First-principles data

Formula	Symmetry	Theory	Remark	Energy of mixing from YMnFeGe2 and YMnCoGe2 in the I-4m2 structure [meV/atom]
Y₂Mn₂FeCoGe₄	C222, No. 21	TM	doubtful: it includes the strain energy of another functional's geometry	12.57